Computed values

Compound & Symmetry & System & Method & Result \\
\hline
MgHgZn3S5 & R3m & - & DFT (PBEsol) & a 3.885 Å; unit cell dimension c 48.11 Å; calculated density 4.605 g/cm3; mean NN distance 2.350 Å; closest atom–atom distance 2.305 Å \\
indium arsenide & I4̄m2 & Cd substitutional on In (Cd_{In}), biaxial ε∥ = -1.5% on (001), 25% Cd & DFT (PBEsol) & a 4.243 Å; unit cell dimension c 6.174 Å; average distance from the impurity site to the 4 nearest atoms 2.613 Å; per-atom volume change ΔV/V0 -0.192 % \\
As₂Sb₂Se₃Te₃ & Cm & - & PBE+D3(BJ) & a 6.971 Å; b-axis lattice constant 4.027 Å; unit cell dimension c 19.07 Å \\
TiMoN & P3m1 & - & r2SCAN meta-GGA & a 3.004 Å; unit cell dimension c 4.680 Å \\